First-principles data

- amorphous InGaZnO4 (cooled at 3 K/ps), Zn atom (neighbours O at 1.91, 1.95 and 2.01 Å; nearest metal Zn at 2.84 Å; 1.88 Å from the defect) at an O vacancy with one H 2.8 Å away (charge 0; as H on metal; the missing O was bonded to 1 Ga and 3 Zn; the metals nearest to the vacant site are Zn at 1.9 Å, In at 2.2 Å, Zn at 2.6 Å, Zn at 2.7 Å and Zn at 3.1 Å): DFT-r2SCAN (remark: a learned potential made the glass; it may ionize in a larger cell; this form is never the stable one in HSE06) l = 0 component of the spin population in the atom's PAW augmentation sphere 0.052 electrons, p contribution to the atom's net spin in its projector augmented-wave (PAW) sphere 0.041 electrons, d-orbital spin population in the atom's PAW sphere -0.001 electrons
- substitutional antimony on an tungsten site in a-W36Si14N50, mean of the per-site values: DFT-r2SCAN (remark: not checked against measurements; a learned potential made the glass; the glass settled further at some sites) formation energy of the substitutional atom, bulk Sb and W references 2.29 eV
- polar Pca2₁ ZrO2 containing La on 6.25% of cation sites together with compensating O-site vacancies on 1.56% of O sites, in-plane lattice fixed to the polar phase's (111) plane at +2% biaxial strain, most stable orientation of this phase, one Zr30La2O63 special quasirandom structure: r2SCAN+rVV10 effective coordination number (ECN) of La 6.6, average length of bonds to La 2.412 Å, effective coordination number (ECN) of Zr 6.5, average length of bonds to Zr 2.150 Å, effective coordination number (ECN) of O 3.3, average length of bonds to O 2.157 Å
- clean α-Al2O3(0001) slab, surface Al atom (bonded to 3 O, and to N of the adsorbate; 0.3 Å above the adsorbate-free surface's top heavy atom) beside intact adsorbed MeNH2, at a coverage of 0.73/nm²: HSE06 ΔSCF on r2SCAN+rVV10 geometries ΔBE(Al 2p3/2) vs. the substrate peak -0.35 eV